compound; symmetry; system; method; remark; result
cubic carborundum (SiC); F4̄3m; (111) lamella of four hexagonal-stacked layers, both faces together; PBEsol on r2SCAN geometries; not checked against measurements; planar fault energy 18.7 mJ/m²
ZrN; Fm-3m; coherent twin boundary through the cations on (111); PBEsol on r2SCAN geometries; not checked against measurements; planar fault energy 119 mJ/m²
InAs; F-43m; antiphase boundary on (110), after sliding sideways from the ideal structure, under 3% compressive strain along the plane's normal, counting the work against that constant stress; HSE06 on r2SCAN geometries; "not checked against measurements; the cell has little or no gap"; planar fault energy 446 mJ/m²
hexagonal magnesium metal (Mg); P6₃/mmc; extrinsic-type stacking fault on the (0001) plane; LDA on r2SCAN geometries; not checked against measurements; planar fault energy 58.4 mJ/m²
cubic zinc telluride (ZnTe); F4̄3m; intrinsic SF on (111), under 3% compressive strain along the plane's normal, counting the work against that constant stress; PBEsol on r2SCAN geometries; not checked against measurements; planar fault energy 32.5 mJ/m²
cubic Cu₃Au; Pm3̄m; (111) CTB, under 3% tensile strain along the plane's normal, counting the work against that constant stress; PBEsol on r2SCAN geometries; not checked against measurements; planar fault energy 25.5 mJ/m²
GaN; P63mc; I2 stacking fault on (0001), with 10×10²⁰ free holes per cm³; r2SCAN meta-GGA; not checked against measurements; planar fault energy 52.0 mJ/m²
hexagonal cadmium metal (Cd); P6₃/mmc; (0001) I3 (T2) stacking fault; r2SCAN meta-GGA; not checked against measurements; "planar fault energy 51.4 mJ/m²; unrelaxed fault energy 48.8 mJ/m²"
hexagonal ruthenium metal (Ru); P6₃/mmc; growth-type intrinsic stacking fault (I1) on (0001), under 3% compressive strain along the plane's normal, counting the work against that constant stress; RPBE on r2SCAN geometries; not checked against measurements; planar fault energy 402 mJ/m²
I2 stacking fault on (0001) in a random wurtzite Ga0.833Al0.167N alloy; -; without segregation; r2SCAN meta-GGA; this method missed its lab check; areal fault energy 63.4 mJ/m²
Ge; Fd-3m; intrinsic stacking fault on (111), in a short supercell; r2SCAN meta-GGA; this method missed its lab check on alloys; planar fault energy 78.4 mJ/m²
hexagonal aluminium nitride (AlN); P6₃mc; extrinsic-type stacking fault on the (0001) plane; PBEsol on r2SCAN geometries; not checked against measurements; planar fault energy 294 mJ/m²
cubic zinc(II) selenide (ZnSe); F4̄3m; intrinsic SF on (111); LDA on r2SCAN geometries; the same calculation in r2SCAN missed its lab check; planar fault energy 23.0 mJ/m²
cubic cadmium(II) telluride (CdTe); F4̄3m; intrinsic SF on (111); r2SCAN with an RPA correction; -; planar fault energy 6.1 mJ/m²
hexagonal hafnium metal (Hf); P6₃/mmc; (0001) I3 (T2) stacking fault; r2SCAN meta-GGA; not checked against measurements; "planar fault energy 402 mJ/m²; unrelaxed fault energy 415 mJ/m²"
cubic molybdenum (Mo); Im3̄m; (112) CTB, under 3% compressive strain along the plane's normal, counting the work against that constant stress; r2SCAN meta-GGA; not checked against measurements; planar fault energy 732 mJ/m²
cubic Ir₃Ta; Pm3̄m; extrinsic superlattice stacking fault on (111), with a shift of 1/3[-1-12] on each of two neighbouring planes; PBEsol on r2SCAN geometries; the same calculation in r2SCAN missed its lab check; planar fault energy 47.4 mJ/m²
ISF on (111) in a chemically disordered fcc Cu₀.₅Pd₀.₅ alloy; -; without segregation; PBEsol on r2SCAN geometries; the same calculation in r2SCAN missed its lab check; areal fault energy 85.1 mJ/m²
AlSb; F-43m; coherent twin boundary on (111), a rotation twin, with 10×10²⁰ free electrons per cm³; LDA on r2SCAN geometries; not checked against measurements; planar fault energy 7.3 mJ/m²
GaSb; F-43m; intrinsic stacking fault on (111), under 2% compressive biaxial strain in the plane; r2SCAN meta-GGA; not checked against measurements; planar fault energy 37.2 mJ/m²
cubic indium(III) antimonide (InSb); F4̄3m; extrinsic-type stacking fault on the (111) plane; PBEsol on r2SCAN geometries; not checked against measurements; planar fault energy 34.8 mJ/m²
the I2 stacking fault on (0001) in a random wurtzite Ga0.5In0.5N alloy; -; without segregation; PBEsol on r2SCAN geometries; "the same calculation in r2SCAN missed its lab check; probably too high, by a chance of its cells"; areal fault energy 65.3 mJ/m²
Pd; Fm-3m; intrinsic stacking fault on (111), under 2% tensile biaxial strain in the plane; RPBE on r2SCAN geometries; not checked against measurements; planar fault energy 140 mJ/m²
cubic metallic rhodium (Rh); Fm3̄m; (111) CTB, under 3% tensile strain along the plane's normal, counting the work against that constant stress; PBEsol on r2SCAN geometries; not checked against measurements; planar fault energy 99.6 mJ/m²
cubic boron nitride (BN); F4̄3m; (111) CTB, a rotation twin, with 10×10²⁰ free electrons per cm³; HSE06 on r2SCAN geometries; "not checked against measurements; the cell has little or no gap"; planar fault energy 139 mJ/m²
hexagonal zinc(II) sulfide (ZnS); P6₃mc; growth-type intrinsic stacking fault (I1) on (0001); LDA on r2SCAN geometries; not checked against measurements; planar fault energy -9.4 mJ/m²
BAs; F-43m; antiphase boundary on (110), after sliding sideways from the ideal structure, under 3% compressive strain along the plane's normal, counting the work against that constant stress; LDA on r2SCAN geometries; not checked against measurements; planar fault energy 302 mJ/m²
CuAu; P4/mmm; antiphase boundary on (100), with a shift of 1/2[011]; r2SCAN meta-GGA; this method missed its lab check; planar fault energy 78.1 mJ/m²
cubic gallium(III) phosphide (GaP); F4̄3m; (111) CTB, a rotation twin, with 2×10²⁰ free electrons per cm³; PBEsol on r2SCAN geometries; not checked against measurements; planar fault energy 15.1 mJ/m²
hexagonal beryllia (BeO); P6₃mc; IDB*-type inversion domain boundary on the (101̄0) plane, under 2% compressive biaxial strain in the plane; r2SCAN meta-GGA; not checked against measurements; planar fault energy 289 mJ/m²
hexagonal indium(III) nitride (InN); P6₃mc; growth-type intrinsic stacking fault (I1) on (0001), under 3% tensile strain along the plane's normal, counting the work against that constant stress; HSE06 on r2SCAN geometries; not checked against measurements; planar fault energy 37.2 mJ/m²
cubic aluminium arsenide (AlAs); F4̄3m; (111) CTB, a rotation twin, under 3% compressive strain along the plane's normal, counting the work against that constant stress; LDA on r2SCAN geometries; not checked against measurements; planar fault energy 12.5 mJ/m²